| Crystal | Symmetry | Case | Theory | Remark | Result |
|---|---|---|---|---|---|
| AlAs₄Ga₂In | C2/m | neutral As-on-Ga antisite (AsGa), 32-atom simulation cell | WC | - | density of electronic states g(E) within roughly 0.4 eV on either side of the Fermi level 0.357 states/eV per atom |
| AlGa₄N₄P | Imm2 | neutral N-on-P antisite (NP), 50-atom simulation cell | PBEsol | - | density of electronic states g(E) within roughly 0.4 eV on either side of the Fermi level 0.058 states/eV per atom |
| Ag₃NiPtY₃ | P-62c | - | TM | - | density of electronic states g(E) within roughly 0.4 eV on either side of the Fermi level 0.625 states/eV per atom |
| B2 MoW | Pm-3m | - | PBEsol | - | density of electronic states g(E) within roughly 0.4 eV on either side of the Fermi level 0.551 states/eV per atom |
| NbPdSi | Pnma | - | TM | - | density of electronic states g(E) within roughly 0.4 eV on either side of the Fermi level 0.564 states/eV per atom |
| Cu₂GeTe₃ | Cc | Ge-site Pb (PbGe), site fraction 1/6 | PBEsol | - | density of electronic states g(E) within roughly 0.4 eV on either side of the Fermi level 0.306 states/eV per atom |
| Nb₂Ni₃Si | R-3m | neutral Ni-on-Nb antisite (NiNb), 24-atom simulation cell | PBEsol | - | density of electronic states g(E) within roughly 0.4 eV on either side of the Fermi level 1.008 states/eV per atom |
| Ge₆Ir₇Mn₄ | Im-3m | Mn-site Re (ReMn), site fraction 1/8 | PBEsol | not the ground state | density of electronic states g(E) within roughly 0.4 eV on either side of the Fermi level 0.605 states/eV per atom; spin polarization near the Fermi level 5.55 %; net μ_spin per cell 27.65 μB; largest single-site spin moment (m_max) 3.821 μB |
| Al₃CuNiPt | P3m1 | neutral Cu-on-Pt antisite (CuPt), 36-atom simulation cell | LDA | - | density of electronic states g(E) within roughly 0.4 eV on either side of the Fermi level 0.267 states/eV per atom |
| Pd₇Si₂Sr₃ | C2/m | Si-site Ga (GaSi), site fraction 1/6 | HSE06 | - | density of electronic states g(E) within roughly 0.4 eV on either side of the Fermi level 0.320 states/eV per atom |
| In₂MgSr₈ | Immm | In-site Al (AlIn), site fraction 1/6 | HSE12s | - | density of electronic states g(E) within roughly 0.4 eV on either side of the Fermi level 0.718 states/eV per atom |
| TiNbCAs | P63mc | neutral As interstitial, 32-atom cell | PBEsol | - | density of electronic states g(E) within roughly 0.4 eV on either side of the Fermi level 0.348 states/eV per atom |
| B₄InN₄P | R3m | neutral N-on-P antisite (NP), 40-atom simulation cell | WC | - | density of electronic states g(E) within roughly 0.4 eV on either side of the Fermi level 0.136 states/eV per atom |
| Mo₃Se₆TaTe₂ | P-6m2 | - | r2SCAN-L | doubtful: the cell's symmetry or starting geometry may have kept it from a lower structure | density of electronic states g(E) within roughly 0.4 eV on either side of the Fermi level 0.270 states/eV per atom |
| CrCoGe | P63/mmc | Al substituting for Ge, 1 in 12 | r2SCAN | - | density of electronic states g(E) within roughly 0.4 eV on either side of the Fermi level 0.567 states/eV per atom; spin polarization near the Fermi level 24.55 %; net μ_spin per cell 39.59 μB; largest single-site spin moment (m_max) 2.898 μB |
| CuInCrS4 | Imma | Fe substituting for Cu, 1 in 4 | HISS | - | density of electronic states g(E) within roughly 0.4 eV on either side of the Fermi level 0.085 states/eV per atom; spin polarization near the Fermi level 93.11 %; net μ_spin per cell 15 μB; largest single-site spin moment (m_max) 3.982 μB |